Simulation summary

| compound | case | method | IAO net charge q(Zr) [e] | average H3SiO4 ligand charge (IAO) [e] | IAO charge per coordinated OH group (avg.) [e] | total IAO partial charge of the H₂O ligand [e] | IAO partial charge of the most positively charged hydrogen atom [e] |
|---|---|---|---|---|---|---|---|
| aqueous [Zr(H3SiO4)2(OH)3(H2O)]⁻ | distorted octahedral, singlet, ligand bound by 2 O, protonated at O ×6; ligand, in any protonation state: silicate | ωB97M-V/SMD//B3LYP-D4 with no outer waters | 1.70 | -0.69 | -0.48 | 0.11 | 0.427 |